Ca1 Ga1 Ge1 La1 in Amm2 / PBEsol / ΔH$_f$ -0.7 eV atom⁻¹